When the (0001) surface of Sn2AsTe [R3m] is calculated with RPBE, the adsorption energy of COOH by RPBE is -0.12 eV.
When Y$_{2}$ThPt [No. 62] is calculated with r2SCAN meta-GGA (remark: the magnetic order is undecided), the net magnetic moment is 0.18 μB/atom.
When Cs$_{2}$Rb$_{2}$Ge$_{4}$Ta$_{2}$O$_{15}$ [No. 5] is calculated with DFT (PBEsol), the bulk modulus is 47 GPa.
When a (10$\bar{1}$2)-oriented surface of Ti$_{3}$V$_{2}$Si$_{3}$ [No. 193] is calculated with r2SCAN meta-GGA, the surface energy is 2.39 J/m2.
When the (10-1) surface of Y5Ge4Se14 [P1] is calculated with r2SCAN+rVV10 (remark: perhaps lowered by a distortion), the surface energy is 0.59 J/m2.
When a (111)-oriented surface of La$_{2}$Tm$_{3}$Ru$_{2}$ [No. 15] is calculated with r2SCAN meta-GGA, the surface energy is 1.01 J/m2.
We ran r2SCAN meta-GGA on Hf5Nb2C6O2 [R-3m] and found that its bulk modulus is 138 GPa.
When Sr3SiO5 [I4/mcm] is calculated with r2SCAN meta-GGA, the formation energy is -3.22 eV/atom.
We ran G0W0 with spin-orbit coupling on AuIn15Sn16O56 [R-3m] and found that its calculated band gap is 1.98 eV.
We ran DFT (PBEsol) on Ba$_{31}$YO$_{31}$N [No. 12] and found that its formation energy is -2.55 eV/atom.
We ran r2SCAN meta-GGA on CrTi$_{2}$N$_{3}$ [No. 12] and found that its largest atomic moment is 2.17 μB, its magnetisation is 0.00 T, its size of the spin polarisation at Fermi level is 0.00 % and its lead of parallel spins over the best other order is -9 meV per magnetic atom.
We ran r2SCAN meta-GGA on ordered K$_{0.5}$Li$_{0.5}$C [No. 59] and found that its net magnetic moment is 0.00 μB/atom.